We ran r²SCAN on a neutral Ar interstitial in CrB-type YbSi (in the ytterbium-rich limit, using a cell of 32 atoms) (remark: doubtful) and found that its defect formation energy is 4.52 eV.
We ran MS2 on a neutral Ti vacancy (site 2 of 3) in Al8 Ta1 Ti3 [Imm2] (24-atom supercell, elemental reference states) (remark: doubtful: it includes the strain energy of another functional's geometry) and found that its defect formation energy is 2.15 eV.
When a neutral Se-on-Bi antisite defect in Bi2 O2 Se1 [I4/mmm] (25-atom supercell, elemental reference states) is calculated with GGA-PBEsol, the defect formation energy is 2.97 eV.
When a neutral O vacancy (site 2 of 4) in Nb1 O8 Ta1 Y2 [C2] (24-atom supercell, elemental reference states) is calculated with GGA-PBE, the defect formation energy is 5.85 eV.
When a neutral N vacancy in delta-HfN (in the hafnium-rich limit, using a cell of 32 atoms) is calculated with DFT-LDA, the defect formation energy is -0.35 eV.
When a neutral O vacancy (next to 1 Ge and 2 Si) in ordered Ge0.5Si0.5O2 [P2_1/c] (36-atom supercell, elemental reference states) is calculated with GGA-PBE, the defect formation energy is 4.85 eV.
When a neutral Ga-on-Al antisite defect in ordered Ga0.5Al0.5P [R3m] (28-atom supercell, elemental reference states) is calculated with GGA-PBE, the defect formation energy is 0.15 eV.
We ran SevenNet-l3i5+D3(BJ) (machine-learned potential) on a neutral O vacancy in Al1 In1 O3 [R3c] (40-atom supercell, elemental reference states) and found that its defect formation energy is 5.40 eV.
When a neutral Si-on-Ge antisite defect in Ge2 N8 Si3 Sn1 [C2] (28-atom supercell, elemental reference states) is calculated with LAK (remark: doubtful: it includes the strain energy of another functional's geometry), the defect formation energy is -2.42 eV.
When a neutral B vacancy in B4 Mo1 [Immm] (in the boron-rich limit, using a cell of 25 atoms) is calculated with DFT-LDA (remark: doubtful: it includes the strain energy of another functional's geometry), the defect formation energy is 2.81 eV.
We ran GGA-PBE on a neutral N vacancy in NbN [Amm2] (under -0.75% of biaxial strain in the (11-20) plane, 32-atom cell, Nb-rich) and found that its defect formation energy is 1.97 eV.
When a neutral O vacancy (site 4 of 5) in Al1 O6 Pb2 Ta1 [Pmm2] (40-atom supercell, elemental reference states) is calculated with GGA-PBEsol, the defect formation energy is 5.67 eV.